Computed values

crystal  system  method  remark  result
Pca2₁ ZrO2 with Si on 3.12% and Ti on 3.12% of the cation sites  mechanically free, single Zr30SiTiO64 SQS, monodomain, long axis as 1, polarization as 3, sign of P taken from the fluorite reference  r2SCAN+rVV10  the polar phase is strongly distorted; functionals disagree widely  clamped-ion e33 0.50 C m⁻²; ion-relaxation contribution to e33 -2.89 C m⁻²
Pca2₁ HfO2 with 6.25% Lu on cation sites, compensated by vacancies on 1.56% of O sites  biaxially strained (+2%) (111) film, one Hf30Lu2O63 special quasi-random supercell, monodomain state, direction 1 the long axis and direction 3 the polar axis, with P measured from fluorite  r2SCAN+rVV10  -  clamped-ion e33 0.56 C m⁻²; ion-relaxation contribution to e33 -1.83 C m⁻²; clamped-ion elastic constant C33 428 GPa